1. a-HfO$_{2}$/a-In$_{2}$O$_{3}$ interface with a nearby oxygen vacancy, 3.2 Å into the amorphous HfO2 from interface 1, at a site bonded to 3 Hf, Fermi level at the VBM of amorphous In2O3, against O2 molecules: HSE06 hybrid DFT (remark: one site in one model; the defect moves or rebonds away from this site; a nearby site is lower; a lower state of another sort isn't counted; a lower structure may be missing; not checked against measurements) formation energy for a defect charge of +2 -2.43 eV